Calculated properties

Formula  Symmetry  Case  Theory  Remark  Result
monoclinic HfO2  P21/c  Si on Hf's site next to W on Hf's site, net spin 1 μB at charge -1 and 2 μB at charge -2, in a metastable form at charge -1  HSE  may be a broken-symmetry spin state; the host also self-traps holes; such values missed their lab check  emission FWHM at 0 K for hole capture in charge state -2 0.49 eV
monoclinic ZrO2  P21/c  Pd on Zr's site, net spin 1 μB at charge -1 and 0 μB at charge -2, in a metastable form at charge -2  HSE  a lower electronic state was found; the host also self-traps holes; such values missed their lab check  emission FWHM at 0 K for hole capture in charge state -2 0.52 eV
InGaZnO4  P2/m  Ga on Zn's site next to a vacancy of In, with its cations ordered, on the In site with 6 O neighbours at a mean 2.19 Å, net spin 2 μB at charge 0 and 1 μB at charge -1  HISS  one charge is never the lowest (negative U); the same atoms are lower as another defect; such values missed their lab check  free-to-bound emission linewidth at 0 K (electron capture in charge state 0) 0.54 eV
periclase (magnesium monoxide)  -  nitrogen replacing oxygen (N_O), net spin 1 μB at charge 0 and 0 μB at charge -1  HSE  such values missed their lab check  free-to-bound emission linewidth at 0 K (electron capture in charge state 0) 0.72 eV
diamond cubic Si  Fd-3m  Bi on Si's site next to interstitial N, net spin 1 μB at charge +1 and 0 μB at charge 0  r²SCAN  such values missed their lab check  free-to-bound emission linewidth at 0 K (electron capture in charge state +1) 0.13 eV
4H-carborundum  P6_3mc, hexagonal  sulfur-nitrogen pair (S_C–N_i), on the hexagonal site of C, net spin 1 μB at charge 0 and 0 μB at charge -1, in a metastable form at charge 0  HISS  one charge is never the lowest (negative U); such values missed their lab check  free-to-bound emission linewidth at 0 K (electron capture in charge state 0) 0.56 eV; emission FWHM at 0 K for hole capture in charge state -1 0.42 eV
zinc-blende ZnS  F-43m  Ge on Zn's site, net spin 0 μB at charge +2 and 1 μB at charge +1  HSE  such values missed their lab check  free-to-bound emission linewidth at 0 K (electron capture in charge state +2) 0.39 eV; emission FWHM at 0 K for hole capture in charge state +1 0.36 eV
wurtzite AlN  P63mc  Pt on Al's site, net spin 2 μB at charge -1 and 1 μB at charge -2  HISS  such values missed their lab check  free-to-bound emission linewidth at 0 K (electron capture in charge state -1) 0.38 eV; emission FWHM at 0 K for hole capture in charge state -2 0.42 eV
hafnium zirconate (HfZrO4)  Pc, monoclinic  sulfur replacing oxygen (S_O), on the O site with 2 Hf + 1 Zr neighbours at a mean 2.11 Å, net spin 1 μB at charge +1 and 0 μB at charge 0  r²SCAN  one charge is never the lowest (negative U); such values missed their lab check  free-to-bound emission linewidth at 0 K (electron capture in charge state +1) 0.48 eV
cubic gallium monophosphide  -  silver replacing gallium (Ag_Ga), net spin 2 μB at charge 0 and 1 μB at charge -1  HSE  the spin is unsure; such values missed their lab check  free-to-bound emission linewidth at 0 K (electron capture in charge state 0) 0.13 eV; emission FWHM at 0 K for hole capture in charge state -1 0.12 eV
wurtzite gallium mononitride  -  vacancy-fluorine pair (V_Ga–F_i), net spin 1 μB at charge +1 and 2 μB at charge 0  HSE  the spin is unsure; may be a broken-symmetry spin state; the same atoms are lower as another defect; such values missed their lab check  free-to-bound emission linewidth at 0 K (electron capture in charge state +1) 0.30 eV
theta-aluminum(III) oxide  C2/m, monoclinic  hafnium replacing aluminum (Hf_Al), on the Al site with 6 O neighbours at a mean 1.93 Å, net spin 1 μB at charge 0 and 0 μB at charge -1  r²SCAN  such values missed their lab check  emission FWHM at 0 K for hole capture in charge state -1 0.73 eV